Calculated properties

Crystal & Case & Functional & Remark & Result \\
\hline
amorphous In-Ga-Zn oxide (In:Ga:Zn = 1:3:2) & Ga atom (bonded to 5 O; 3.14 Å from the defect) at interstitial H (charge -1; as H on metal; nearest metals In at 1.8 Å, In at 2.3 Å, Ga at 2.4 Å, Ga at 2.7 Å and Ga at 3.1 Å) & DFT-r2SCAN & such values missed their lab check; a learned potential made the glass; usually not the lowest form at this charge; includes a lasting rearrangement of the glass & ⁷¹Ga NMR quadrupolar coupling parameter C_Q -22.2 MHz; electric-field-gradient (EFG) asymmetry η 0.39 \\
indium gallium oxide (amorphous, 1 In per 2 Ga) & Ga atom (bonded to 5 O and 1 H; to 5 O without the defect; 1.87 Å from the defect) at interstitial H (charge -1; as H on metal; nearest metals Ga at 1.7 Å, Ga at 1.9 Å, In at 3.3 Å, Ga at 3.4 Å and Ga at 3.4 Å) & DFT-r2SCAN & such values missed their lab check; a learned potential made the glass; usually not the lowest form at this charge & ⁷¹Ga NMR quadrupolar coupling parameter C_Q -11.4 MHz; electric-field-gradient (EFG) asymmetry η 0.09 \\
amorphous Ga$_{2}$O$_{3}$ (a-Ga$_{2}$O$_{3}$) & Ga atom (bonded to 5 O; to 4 O without the defect; 2.31 Å from the defect) at interstitial H (charge +1; as a hydroxyl; nearest metals Ga at 2.3 Å, Ga at 2.6 Å, Ga at 2.7 Å, Ga at 2.7 Å and Ga at 2.9 Å) & LAK on r2SCAN geometries & such values missed their lab check; a learned potential made the glass; the sign means little, as η is near 1 & ⁷¹Ga NMR quadrupolar coupling parameter C_Q 17.1 MHz \\
amorphous 1:2:1 indium-gallium-zinc oxide & Ga atom (bonded to 4 O; 2.46 Å from the defect) at interstitial H (charge +1; as a hydroxyl; nearest metals Ga at 2.5 Å, Zn at 2.5 Å, Zn at 2.6 Å, In at 2.8 Å and Ga at 3.0 Å) & DFT-r2SCAN & such values missed their lab check; a learned potential made the glass & ⁷¹Ga NMR quadrupolar coupling parameter C_Q 17.5 MHz; electric-field-gradient (EFG) asymmetry η 0.51 \\
gallium zinc oxide (amorphous, 1 Ga per 1 Zn) & Ga atom (bonded to 4 O; 3.80 Å from the defect) at interstitial H (charge -1; as H on metal; nearest metals Zn at 1.6 Å, Zn at 2.0 Å, Zn at 3.2 Å, Ga at 3.2 Å and Zn at 3.5 Å) & HSE06 on r2SCAN geometries & such values missed their lab check; a learned potential made the glass; usually not the lowest form at this charge & ⁷¹Ga NMR quadrupolar coupling parameter C_Q -11.8 MHz \\
gallium zinc oxide (amorphous, 1 Ga per 2 Zn) & Ga atom (bonded to 4 O; 3.93 Å from the defect) at an O vacancy holding one H (charge -1; as H on metal; the missing O was bonded to 1 Ga and 2 Zn; nearest metals Zn at 1.3 Å, Zn at 2.0 Å, Ga at 2.7 Å, Ga at 3.2 Å and Ga at 3.4 Å) & HSE06 on r2SCAN geometries & such values missed their lab check; a learned potential made the glass; metals trap two of the electrons, and in HSE06 such forms are almost never as stable as charge +1; the sign means little, as η is near 1 & ⁷¹Ga NMR quadrupolar coupling parameter C_Q -17.6 MHz \\
gallium zinc oxide (amorphous, 5 Ga per 1 Zn) & Ga atom (with a share of the trapped electrons; neighbours O at 1.85, 1.89 and 1.94 Å; nearest metal Ga at 2.42 Å; 1.59 Å from the defect) at an O vacancy holding one H (charge -1; as H on metal; the missing O was bonded to 2 Ga and 1 Zn; nearest metals Ga at 1.6 Å, Ga at 1.6 Å, Zn at 2.3 Å, Ga at 2.9 Å and Ga at 3.1 Å) & HSE06 on r2SCAN geometries & such values missed their lab check; a learned potential made the glass; metals trap two of the electrons & ⁷¹Ga NMR quadrupolar coupling parameter C_Q 21.7 MHz; electric-field-gradient (EFG) asymmetry η 0.78 \\
amorphous Ga-Zn oxide (Ga:Zn = 2:1) & Ga atom (neighbours O at 1.83, 1.85 and 1.95 Å; H at 1.52 Å; nearest metal Ga at 2.72 Å; 1.52 Å from the defect) at an O vacancy holding two H (charge 0; as two H on metals; the missing O was bonded to 3 Ga; nearest metals Ga at 1.8 Å, Ga at 2.1 Å, Ga at 2.2 Å, Zn at 3.4 Å and Ga at 3.5 Å) & HSE06 on r2SCAN geometries & such values missed their lab check; a learned potential made the glass & ⁷¹Ga NMR quadrupolar coupling parameter C_Q -35.0 MHz; electric-field-gradient (EFG) asymmetry η 0.84 \\
low-density amorphous InGaZnO$_{4}$ (5.53 g/cm³) & Ga atom (neighbours O at 1.80, 1.82 and 1.86 Å; H at 1.69 Å; nearest metal Ga at 3.15 Å; 1.69 Å from the defect) at an O vacancy with one H 3.2 Å away (charge -1; as H on metal; the missing O was bonded to 3 In and 1 Ga; the metals nearest to the vacant site are Zn at 1.4 Å, In at 1.8 Å, In at 2.3 Å, Ga at 3.0 Å and Ga at 3.5 Å) & DFT-r2SCAN & such values missed their lab check; a learned potential made the glass; metals trap two of the electrons, and in HSE06 such forms are almost never as stable as charge +1; includes a lasting rearrangement of the glass & ⁷¹Ga NMR quadrupolar coupling parameter C_Q -20.3 MHz; electric-field-gradient (EFG) asymmetry η 0.76 \\
amorphous 1:4:1 indium-gallium-zinc oxide & Ga atom (bonded to 5 O; 3.68 Å from the defect) at interstitial H (charge -1; as H on metal; nearest metals Zn at 1.6 Å, Ga at 1.8 Å, Ga at 2.4 Å, Ga at 2.8 Å and Ga at 2.9 Å) & DFT-r2SCAN & such values missed their lab check; a learned potential made the glass; usually not the lowest form at this charge; includes a lasting rearrangement of the glass & ⁷¹Ga NMR quadrupolar coupling parameter C_Q 10.5 MHz; electric-field-gradient (EFG) asymmetry η 0.67 \\
gallium zinc oxide (amorphous, 1 Ga per 5 Zn) & Ga atom (bonded to 4 O; 3.69 Å from the defect) at an O vacancy holding two H (charge 0; as two H on metals; the missing O was bonded to 1 Ga and 3 Zn; nearest metals Zn at 1.6 Å, Ga at 2.0 Å, Zn at 2.2 Å, Zn at 2.3 Å and Ga at 3.3 Å) & HSE06 on r2SCAN geometries & such values missed their lab check; a learned potential made the glass & ⁷¹Ga NMR quadrupolar coupling parameter C_Q 16.8 MHz \\
amorphous 2:3:1 indium-gallium-zinc oxide & Ga atom (bonded to 4 O; 3.96 Å from the defect) at an O vacancy holding one H (charge +1; as H on metal; the missing O was bonded to 1 In, 2 Ga and 1 Zn; nearest metals Ga at 1.8 Å, Zn at 2.2 Å, In at 2.4 Å, Ga at 3.1 Å and Zn at 3.5 Å) & LAK on r2SCAN geometries & such values missed their lab check; a learned potential made the glass; includes a lasting rearrangement of the glass; the sign means little, as η is near 1 & ⁷¹Ga NMR quadrupolar coupling parameter C_Q 20.0 MHz \\
indium gallium oxide (amorphous, 1 In per 5 Ga) & Ga atom (bonded to 5 O at 1.89 to 2.05 Å), quenched sample no. 8, free of defects & LAK on r2SCAN geometries & such values missed their lab check; a learned potential made the glass & ⁷¹Ga NMR quadrupolar coupling parameter C_Q 16.0 MHz \\
amorphous 1:1:4 indium-gallium-zinc oxide & Ga atom (bonded to 5 O; 3.84 Å from the defect) at an O vacancy (charge 0; the missing O was bonded to 4 Zn; nearest metals Zn at 1.6 Å, Zn at 1.7 Å, Zn at 1.8 Å, Zn at 1.8 Å and Ga at 3.5 Å) & LAK on r2SCAN geometries & such values missed their lab check; a learned potential made the glass & ⁷¹Ga NMR quadrupolar coupling parameter C_Q -23.5 MHz \\
indium gallium oxide (amorphous, 1 In per 1 Ga) & Ga atom (bonded to 5 O at 1.85 to 2.25 Å), quenched sample no. 5, free of defects & LAK on r2SCAN geometries & such values missed their lab check; a learned potential made the glass & ⁷¹Ga NMR quadrupolar coupling parameter C_Q -12.2 MHz \\
amorphous 1:3:6 indium-gallium-zinc oxide & Ga atom (bonded to 4 O at 1.84 to 1.87 Å), quenched sample no. 7, free of defects & LAK on r2SCAN geometries & such values missed their lab check; a learned potential made the glass & ⁷¹Ga NMR quadrupolar coupling parameter C_Q 15.3 MHz \\
amorphous 2:1:3 indium-gallium-zinc oxide & Ga atom (with a share of the trapped electrons; neighbours O at 1.83, 1.94 and 1.98 Å; nearest metal In at 2.72 Å; 3.02 Å from the defect) at an O vacancy (charge 0; the missing O was bonded to 2 In, 1 Ga and 1 Zn; nearest metals In at 2.3 Å, In at 2.4 Å, Zn at 2.5 Å, Ga at 3.0 Å and Zn at 3.2 Å) & DFT-r2SCAN & such values missed their lab check; a learned potential made the glass & ⁷¹Ga NMR quadrupolar coupling parameter C_Q 25.1 MHz; electric-field-gradient (EFG) asymmetry η 0.83 \\
amorphous 3:2:1 indium-gallium-zinc oxide & Ga atom (bonded to 4 O; 2.29 Å from the defect) at interstitial H (charge -1; as H on metal; nearest metals In at 1.8 Å, Ga at 1.9 Å, Ga at 2.3 Å, In at 2.6 Å and Ga at 3.7 Å) & HSE06 on r2SCAN geometries & such values missed their lab check; a learned potential made the glass; usually not the lowest form at this charge; includes a lasting rearrangement of the glass & ⁷¹Ga NMR quadrupolar coupling parameter C_Q 19.2 MHz \\
amorphous In-Ga-Zn oxide (In:Ga:Zn = 2:1:1) & Ga atom (bonded to 4 O; 3.37 Å from the defect) at an O vacancy holding one H (charge +1; as H on metal; the missing O was bonded to 3 In and 1 Zn; nearest metals In at 2.0 Å, Zn at 2.0 Å, In at 2.3 Å, In at 2.4 Å and Ga at 3.2 Å) & DFT-r2SCAN & such values missed their lab check; a learned potential made the glass & ⁷¹Ga NMR quadrupolar coupling parameter C_Q 17.8 MHz; electric-field-gradient (EFG) asymmetry η 0.20 \\
amorphous 3:1:1 indium-gallium-zinc oxide & Ga atom (bonded to 4 O at 1.82 to 1.98 Å), quenched sample no. 5, free of defects & LAK on r2SCAN geometries & such values missed their lab check; a learned potential made the glass & ⁷¹Ga NMR quadrupolar coupling parameter C_Q 26.5 MHz \\
indium gallium oxide (amorphous, 2 In per 1 Ga) & Ga atom (bonded to 5 O at 1.84 to 2.05 Å), quenched sample no. 8, free of defects & LAK on r2SCAN geometries & such values missed their lab check; a learned potential made the glass & ⁷¹Ga NMR quadrupolar coupling parameter C_Q -11.1 MHz \\
amorphous 1:1:2 indium-gallium-zinc oxide & Ga atom (bonded to 4 O; 3.34 Å from the defect) (the higher in coupling of 2 such) at an O vacancy (charge +2; the missing O was bonded to 2 In and 1 Ga; nearest metals In at 2.3 Å, In at 2.3 Å, Ga at 3.2 Å, Ga at 3.3 Å and Ga at 3.3 Å) & HSE06 on r2SCAN geometries & such values missed their lab check; a learned potential made the glass; includes a lasting rearrangement of the glass & ⁷¹Ga NMR quadrupolar coupling parameter C_Q 13.3 MHz \\